DFT results

compound & space group & system & method & result & measured \\
\hline
SnCdP$_{2}$ & R3m & uniaxial strain ∥ [0001]: +0.75% & GGA-PBEsol & lattice constant a 4.160 Å; lattice constant c 20.36 Å; density 4.785 g/cm³; mean distance to the nearest neighbour 2.503 Å; shortest distance from Cd to its first shell of neighbours 2.487 Å; longest distance from Cd to its first shell of neighbours 2.638 Å & unstrained SnCdP2 (chalcopyrite, I-42d): density = 4.853 g/cm³ (X-ray) \\
trigonal Te & P3$_{1}$21 & uniaxial strain ∥ [11$\bar{2}$0]: -0.75% & PBE+D3(BJ) & lattice constant a 4.296 Å; lattice constant c 5.971 Å; density 6.693 g/cm³; mean distance to the nearest neighbour 2.937 Å; shortest distance from Te to its first shell of neighbours 2.936 Å; longest distance from Te to its first shell of neighbours 2.938 Å & unstrained Te (hexagonal (trigonal symmetry), P3121): a = 4.45, c = 5.91 Å, density = 6.24 g/cm³ (298 K) \\
Ta$_{2}$ZrN$_{3}$ & C2/m & uniaxial strain ∥ [001]: +1.5% & GGA-PBE & lattice constant a 13.78 Å; lattice constant b 3.141 Å; lattice constant c 6.410 Å; density 12.18 g/cm³; mean distance to the nearest neighbour 2.204 Å; shortest distance from Ta to its first shell of neighbours 2.163 Å & - \\
TiZrPb$_{2}$O$_{6}$ & Pmm2 & at a pressure of 5 GPa & r²SCAN & lattice constant a 4.002 Å; lattice constant b 7.924 Å; lattice constant c 4.185 Å; density 8.126 g/cm³; mean distance to the nearest neighbour 2.035 Å; shortest distance from Zr to its first shell of neighbours 1.965 Å & - \\